| Crystal | Case | Functional | Remark | ¹¹⁵In quadrupolar coupling constant C_Q [MHz] |
|---|---|---|---|---|
| underdense amorphous InGaZnO4 of density 4.75 g/cm³ | In atom (bonded to 6 O at 2.10 to 2.31 Å), pristine, quenched model 6 | LAK on r²SCAN geometries | such values missed their lab check, which had only other elements; a learned potential made the glass | -226 |